Calculated properties

## Li2MnSi2O6 in #43
r2SCAN+U, at 300 K with vibrations results
finite-temperature volume V at 300 K (r²SCAN+U, vibrations included): 11.69 Å³/atom

## nickel orthotitanate (Ni2TiO4) in #227
r2SCAN+U, at 300 K with vibrations results
finite-temperature volume V at 300 K (r²SCAN+U, vibrations included): 10.51 Å³/atom